Calculated properties

crystal; symmetry; system; theory; remark; result
the reactant complex of the gas-phase protolysis Ir(cod)Cp + HCl → Ir(cod)Cl + CpH; -; "singlet; cod: 1,5-cyclooctadiene"; PW6B95-D3(BJ)//ωB97X-D3(BJ); not checked against measurements; enthalpy at 298 K with respect to the infinitely separated reactants -30.2 kJ/mol
h-BN; P6₃/mmc; missing B atom (v_B), net spin 1 μB at charge 0 and 2 μB at charge -1; hybrid DFT (HSE06); may be a broken-symmetry spin state; "(0/−1) level relative to the valence band maximum 1.60 eV; (0/−1) level's depth below the conduction band minimum 3.95 eV"
HCOOH(ads) on Ir(211) with an initial acetylacetonate coverage of 1.6 per nm²; -; 1.82 nm² cell, acac: acetylacetonate; RPBE//rev-vdW-DF2; "the same calculation in rev-vdW-DF2 missed its lab check on clean surfaces; the layer rearranges into a lower form than its reference; the search may have missed a lower arrangement of the layer"; binding energy to the surface (negative if bound) -0.27 eV
amorphous Ga-Zn oxide (Ga:Zn = 1:1); -; "Zn atom (bonded to 3 O and 1 H; to 4 O without the defect; 1.90 Å from the defect) at an O vacancy holding one H (charge -1; as H on metal; the missing O was bonded to 2 Ga and 2 Zn; nearest metals Ga at 1.1 Å, Ga at 1.7 Å, Zn at 2.3 Å, Zn at 2.4 Å and Zn at 3.5 Å)"; LAK on r2SCAN geometries; "such values missed their lab check; a learned potential made the glass; metals trap two of the electrons"; ⁶⁷Zn C_Q 39.3 MHz
monoclinic ZrO₂; -; Ga–Ga complex (Ga_Zr–Ga_Zr), charge -1, spin 1/2, about C1 symmetry, nucleus: Ga with 4 O at 1.91 to 1.94 Å, part of the defect, 2.61 Å from the atom with the most spin; DD-PBE0 on HSE06 geometries; "this charge is never the stable one; the isotropic part lacks core polarization"; "isotropic hf interaction constant a of ⁶⁹Ga -44.8 MHz; b(⁶⁹Ga) (axial hf term, A∥ = a + 2b) -0.98 MHz"
reaction CH3C* → CH3* + C* on Al-terminated D023-ZrAl3(110); -; -; RPBE//rev-vdW-DF2; -; energy barrier for the surface reaction from the adsorbed initial state 1.43 eV
A-type La₂O₃; -; Zr–H complex (Zr_La–Hᵢ), charge +1, spin 1/2, about C1 symmetry, nucleus: La with 7 O at 2.33 to 2.94 Å and 1 H at 2.71 Å, 2.71 Å from the atom with the most spin; hybrid DFT (HSE06); this charge is never the stable one; "local spin population from Voronoi analysis 0.031 electrons; s-orbital spin population in the atom's PAW sphere 0.001 electrons; spin-up minus spin-down p occupation in the atom's PAW sphere 0.003 electrons; d-orbital spin population in the atom's PAW sphere 0.014 electrons; f-electron spin density integrated over the atomic PAW sphere 0.005 electrons"
cation-codoped polar orthorhombic ZrO₂ containing Ge (3.12% of cation sites) and Sn (3.12% of cation sites); -; stress-free, one quasi-random Zr30GeSnO64 cell, lowest unconstrained path found for polarization reversal in 32 formula units; DFT (LDA); not checked against measurements; ferroelectric switching barrier 16.4 meV per formula unit